Simulation summary

- tetragonal AlCd$_{2}$CuTe$_{4}$ (I$\bar{4}$): r2SCAN+rVV10 formation energy -0.45 eV/atom
- rhombohedral SnTiS$_{2}$ (R$\bar{3}$m): DFT (r2SCAN) formation energy -1.11 eV/atom
- Pd2Cu5Ga (P4/mmm): DFT (r2SCAN) density 9.84 g/cm³, energy above competing phases 35 meV/atom, cohesive energy 4.03 eV/atom, states at Fermi level 0.20 per eV per atom
- L10 CrPt (P4/mmm): DFT (r2SCAN) volume 14.3 Å³/atom